crystal & symmetry & functional & remark & volume [Å³ per atom] \\
\hline
SrCa2TeSe2 & Cm & GGA-PBEsol & doubtful: it relaxed to a cell whose proportions differ from the given one's by over 8% & 28.7 \\